Compound, Theory, Formation energy [eV atom⁻¹], experiment
antifluorite rubidium(I) oxide, r2SCAN+D3, -1.13, "formation enthalpy -330 kJ/mol (antifluorite, 298 K)"